DFT results

With PET-OMAD-S (machine-learned potential), we obtain for orthorhombic ordered Mg<sub>0.5</sub>Hg<sub>0.5</sub>Se<sub>0.5</sub>Te<sub>0.5</sub> (space group Pmm2, No. 25) a lowest zone-center optical phonon frequency (negative if imaginary) of 23.17 cm-1. With PET-OMat-S (machine-learned potential), we obtain for monoclinic ReMn<sub>2</sub>Cu<sub>3</sub>Al<sub>6</sub> intermetallic (space group C2/m, No. 12) a lowest zone-center optical phonon frequency (negative if imaginary) of 87.95 cm-1. Calculations on rhombohedral ordered Cs<sub>0.5</sub>Na<sub>0.5</sub>O<sub>4</sub>I (space group R-3m, No. 166) with SevenNet-l3i5+D3(BJ) (machine-learned potential) yield a lowest zone-center optical phonon frequency (negative if imaginary) of 42.62 cm-1. With PET-MAD-S 1.6 (machine-learned potential), we obtain for hexagonal tantalum(IV) carbide (TaC) (space group P-6m2, No. 187) (same cell size and shape as TaN) a lowest zone-center optical phonon frequency (negative if imaginary) of 460.9 cm-1.